First-principles data

LAK + Landauer transport run on magnesium incorporated on nickel sites at the Σ9 symmetric tilt GB (plane (221), rotation axis [1-10]) in CsCl-type NiAl, areal solute density 1.35 atoms/nm² (remark: the same calculation in r2SCAN missed its lab check on pure metals' clean boundaries; a lower structure may exist; may not be converged) finished: specific resistance added to the clean boundary's = -0.060 fΩ m², specific resistance = 1.12 fΩ m², mean electron reflection probability = 54.3 %, Landauer conductance per area = 0.4841 ×10¹⁵ S/m²
PBEsol + Landauer transport run on Mn at the Σ7 (321)[-111] symmetric tilt grain boundary in fcc Cu, substituting for Cu, 4.18 solute atoms per nm² (remark: the same calculation in r2SCAN missed its lab check on pure metals' clean boundaries; the solute changed the boundary's structure; the functionals differ widely on the added resistance; what a magnetic solute adds depends strongly on the functional; may not be converged) finished: specific resistance added to the clean boundary's = 0.101 fΩ m², specific resistance = 0.256 fΩ m², mean electron reflection probability = 22.7 %, Landauer conductance per area = 0.8852 ×10¹⁵ S/m²
PBEsol with spin–orbit coupling + Landauer transport run on N at the [1-10]-tilt Σ11 (113) symmetric grain boundary in fcc Ir, solute in interstitial positions, 1.17 per nm² of boundary area (remark: the same calculation in r2SCAN missed its lab check on pure metals' clean boundaries; may not be converged) finished: specific resistance added to the clean boundary's = 0.033 fΩ m², specific resistance = 0.361 fΩ m², mean electron reflection probability = 41.2 %, Landauer conductance per area = 1.140 ×10¹⁵ S/m²
LAK + Landauer transport run on MnP-type NiSi (101) twin boundary with Ru in place of Ni, areal solute density 1.98 atoms/nm² (remark: the same calculation in r2SCAN missed its lab check on pure metals' clean boundaries; a lower structure may exist; the solute hardly binds there; the solute's site lies off the boundary plane; may not be converged) finished: specific resistance added to the clean boundary's = 1.01 fΩ m², specific resistance = 2.77 fΩ m², mean electron reflection probability = 63.1 %, Landauer conductance per area = 0.2283 ×10¹⁵ S/m²